DFT results

With DFT-PBEsol, we obtain for the (110) surface of BC8 Ge (9.8 Å film, hydrogen-capped) a surface energy relative to the bulk and H2 molecules of 0.426 J/m².
Calculations on the (11-20) surface of wurtzite Si0.5Ge0.5 (7.9 Å film, hydrogen-capped) with DFT-PBE yield a surface energy relative to the bulk and H2 molecules of 0.238 J/m².